First-principles data

Task: estimate the r²SCAN+rVV10 result for a C atom (bonded to 3 C and Ru; C-C 1.41 to 1.50 Å, C-Ru 2.20 Å; one of 2 alike) of intact adsorbed (2,4-dimethylpentadienyl)(ethylcyclopentadienyl)ruthenium on clean Mo(110) surface (adsorbate coverage of 0.89 per nm²) (remark: partly dissociated, with a bond stretched by over 18%).
Answer: perpendicular height above the outermost heavy atom of the adsorbate-free substrate 3.2 angstrom

Task: estimate the r²SCAN+rVV10 result for an F atom (in a molecule with no bond to the surface; bonded to Cl; F-Cl 1.67 Å) of intact adsorbed ClF3 on O-precovered Ru(0001) (0.25 ML, hcp sites, 2×2) (adsorbate coverage of 0.99 per nm²) (remark: partly dissociated, with a bond stretched by over 18%; at best metastable, as a reacted form is lower).
Answer: perpendicular height above the outermost heavy atom of the adsorbate-free substrate 2.8 angstrom